DFT results

DFT (r2SCAN) run on PdNbO4 (palladium niobium oxide) (C2/c) finished: formation energy = -1.84 eV/atom
DFT (r2SCAN) run on LaMgNiN3 (lanthanum magnesium nickel nitride) (I4mm) (remark: the magnetic order is undecided) finished: magnetic moment = 0.17 μB/atom